Computed values

hexagonal La2O3 [P-3m1], V_{O}–V_{O}, charge +1, spin 1/2, on the O site with 6 La at a mean 2.73 Å and the O site with 4 La at a mean 2.39 Å, about Cs symmetry, nucleus: La with 6 O at 2.33 to 2.74 Å, 6.69 Å from the atom with the most spin; HSE06 (remark: hardly checked against measurements for such a metal; the orbital term is left out, and may be large; the isotropic part lacks core polarization); ¹³⁹La A-tensor principal component (smallest in magnitude) 67.3 MHz; principal ¹³⁹La hyperfine coupling of second-largest magnitude 67.7 MHz; largest-magnitude principal value of the ¹³⁹La hyperfine tensor 111 MHz
monoclinic HfO2, V_{O}–La_{Hf}, charge -2, spin 1/2, on the O site with 3 Hf at a mean 2.08 Å, about C1 symmetry, nucleus: La with 7 O at 2.25 to 3.15 Å, part of the defect, 3.49 Å from the atom with the most spin; HSE06 (remark: hardly checked against measurements for such a metal; the isotropic part lacks core polarization); ¹³⁹La A-tensor principal component (smallest in magnitude) -17.3 MHz; principal ¹³⁹La hyperfine coupling of second-largest magnitude -32.0 MHz; largest-magnitude principal value of the ¹³⁹La hyperfine tensor -38.2 MHz
HfZrO4 [Pc], La on Zr's site, polar orthorhombic phase, Hf and Zr in alternate (001) planes, charge +2, spin 3/2, about C1 symmetry, nucleus: La with 8 O at 2.29 to 2.91 Å, part of the defect, 4.7 Å from the atom with the most spin; HSE06 (remark: a lower, rearranged state exists; the ground state is unsure; the defect's images may have set the spin's place; the isotropic part lacks core polarization); ¹³⁹La A-tensor principal component (smallest in magnitude) 27.1 MHz; principal ¹³⁹La hyperfine coupling of second-largest magnitude 36.9 MHz; largest-magnitude principal value of the ¹³⁹La hyperfine tensor 74.1 MHz